Compound & Space group & Method & Remark & Enthalpy of formation [eV/atom] & measured \\
\hline
WCuAl & P3$_1$12 & SevenNet-l3i5 (machine-learned potential) & - & 0.05 & - \\
ScHfTaO$_6$ & P4$_2$nm & MS0 & doubtful: it includes the strain energy of another functional's geometry & -3.48 & - \\
Ag2CdSiS4 & Pmn21 & DFT-LDA & - & -0.54 & - \\
Hf$_3$ZrMn$_4$Rh$_4$Ge$_4$ & P$\bar{4}$3m & SevenNet-l3i5 (machine-learned potential) & - & -0.50 & - \\
strontium monoxide & P4$_2$/mnm & WC & doubtful: it includes the strain energy of another functional's geometry & -2.65 & SrO (NaCl type, Fm-3m): formation enthalpy -592 kJ/mol (298 K) \\
TaNbVO$_6$ & Cm & HSE06 hybrid DFT & - & -2.81 & - \\
InAl$_4$PAs$_4$ & Cm & r2SCAN meta-GGA & - & -0.59 & - \\
CdBeHg2Te4 & I-42m & DFT (PBEsol) & - & -0.24 & - \\